First-principles data

| Formula | Space group | Case | Method | Lowest ω<sub>opt</sub>(Γ) (< 0 if imaginary) [cm^-1] |
|---|---|---|---|---|
| cubic MgCNi<sub>3</sub> | No. 221 | +1% biaxial strain in the (001) plane | DFT (PBEsol) | 130.6 |
| antifluorite potassium telluride | - | -1% uniaxial strain along [001] | DFT (PBEsol) | 106.7 |
| cubic TiWRuAl | No. 216 | - | DFT (PBEsol) | 138.5 |
| tetragonal AlB<sub>2</sub>N<sub>2</sub>P | No. 119 | - | DFT (PBEsol) | 276.9 |